First-principles data

fluorinated alpha-Al2O3(0001), 10.2 F/nm², reaction AlI* + F* + SiI4(g) → AlI2* + SiFI3(g) at a top Al atom (originally bonded to 3 F and 3 O), reconstructed surface, 1.37 nm² cell by r2SCAN+rVV10 (remark: not checked against measurements; a state may be metastable; the starting site has a lower form; the surface has many rebuilt forms, and lower ones may exist) → reaction energy of the ligand's uptake -0.17 eV
amorphous HfO2 with 6.7 F per nm², reaction Hf* + F* + HCl(g) → HfCl* + HF(g) at a top Hf atom (originally bonded to 5 F and 1 O), 1.19 nm² cell by RPBE//r2SCAN+rVV10 (remark: not checked against measurements; one patch of a glass that a learned potential made; the surface is metastable, as it has a lower form) → reaction energy of the ligand's uptake 0.47 eV
fluorinated beta-Ga2O3(010), 11.6 F/nm², reaction Ga* + F* + HI(g) → GaI* + HF(g) at a top Ga atom (originally bonded to 3 F and 2 O), surface area of 1.37 nm² per cell by rev-vdW-DF2//r2SCAN+rVV10 (remark: not checked against measurements; the surface is metastable, as it has a lower form) → reaction energy of the ligand's uptake -0.75 eV
five-coordinate site of α-AlF3(01-12), reaction Al(hfac)* + F* + Hhfac(g) → Al(hfac)2* + HF(g) at a top Al atom (originally bonded to 5 F), surface area of 1.92 nm² per cell by ωB97M-V//r2SCAN+rVV10 (remark: not checked against measurements; a state may be metastable) → reaction energy of the ligand's uptake 0.84 eV
amorphous ZrF4, reaction ZrCl2* + F* + SiCl4(g) → ZrCl3* + SiFCl3(g) at a top Zr atom (originally bonded to 6 F), surface area of 1.39 nm² per cell by HSE06-D3(BJ)//r2SCAN+rVV10 (remark: not checked against measurements; a state may be metastable; one site of one small amorphous model) → reaction energy of the ligand's uptake 0.23 eV
(100)-oriented δ-ZnCl2 surface, reaction Zn* + CH3CN(g) → Zn(CH3CN)* at a top Zn atom (originally bonded to 4 Cl), surface area of 1.82 nm² per cell by ωB97M-V//r2SCAN+rVV10 (remark: not checked against measurements) → reaction energy of the ligand's uptake -0.48 eV
ZnF2 (110) surface, reaction Zn* + F* + Al(CH3)3(g) → Zn(CH3)* + AlF(CH3)2(g) at a top Zn atom (originally bonded to 5 F), surface area of 1.65 nm² per cell by RPBE//r2SCAN+rVV10 (remark: not checked against measurements) → reaction energy of the ligand's uptake -0.65 eV
bare bixbyite In2O3(111), reaction InCl3(NH3)* + NH3(g) → InCl3(NH3)2* at a top In atom (originally bonded to 5 O), 1.78 nm² cell by HSE06-D3(BJ)//r2SCAN+rVV10 (remark: not checked against measurements; a state may be metastable) → reaction energy of the ligand's uptake -1.23 eV
CaF2 (111) surface, reaction Ca* + F* + Hacac(g) → Ca(acac)* + HF(g) at a top Ca atom (originally bonded to 7 F), surface area of 1.52 nm² per cell by HSE06-D3(BJ)//r2SCAN+rVV10 (remark: not checked against measurements) → reaction energy of the ligand's uptake 0.33 eV
InF3(01-12), reaction In(py)* + pyridine(g) → In(py)2* (py = pyridine) at a top In atom (originally bonded to 6 F), 1.17 nm² cell by ωB97M-V//r2SCAN+rVV10 (remark: not checked against measurements; a state may be metastable; crowded by its periodic images) → reaction energy of the ligand's uptake -0.76 eV
HfF4 (100) surface, reaction Hf(NMe2)3* + F* + HNMe2(g) → Hf(NMe2)4* + HF(g) at a top Hf atom (originally bonded to 6 F), surface area of 1.52 nm² per cell by ωB97M-V//r2SCAN+rVV10 (remark: not checked against measurements; a state may be metastable) → reaction energy of the ligand's uptake 0.85 eV
clean rutile TiO2(110) surface, reaction Ti* + CH3COOH(g) → Ti(CH3COO)* + H* (on O) at a top Ti atom (originally bonded to 5 O), surface area of 1.15 nm² per cell by ωB97M-V//r2SCAN+rVV10 (remark: not checked against measurements; sensitive to the slab's thickness) → reaction energy of the ligand's uptake -2.32 eV
amorphous HfF4, reaction HfCl3* + F* + HCl(g) → HfCl4* + HF(g) at a top Hf atom (originally bonded to 6 F), 1.39 nm² cell by ωB97M-V//r2SCAN+rVV10 (remark: not checked against measurements; a state may be metastable; one site of one small amorphous model) → reaction energy of the ligand's uptake 0.78 eV
GaF3(01-12) at its fivefold site, reaction GaI2* + F* + HI(g) → GaI3* + HF(g) at a top Ga atom (originally bonded to 5 F), 2.01 nm² cell by rev-vdW-DF2//r2SCAN+rVV10 (remark: not checked against measurements; a state may be metastable) → reaction energy of the ligand's uptake 0.38 eV